| Crystal | Case | Theory | Remark | Initial-state Zn 1s binding-energy shift (relative to its element's mean in the defect-free film) [eV] |
|---|---|---|---|---|
| a-InGaZnO4 | Zn atom (neighbours O at 1.86, 2.01, 2.03 and 2.12 Å; nearest metal Ga at 2.77 Å), defect-free, melt-quenched sample 1 | r2SCAN | not checked against measurements; a learned potential made the glass | 0.60 |